r²SCAN gives CuFe2TaO6 (space group R3) a density of 7.00 g/cm³ and an energy of cohesion of 5.74 eV atom⁻¹.

r²SCAN gives CsAg$_{3}$S$_{2}$ (space group P$\bar{3}$m1, No. 164) an electronic dielectric permittivity ε$_{el}$ (r2SCAN meta-GGA) of 4.36.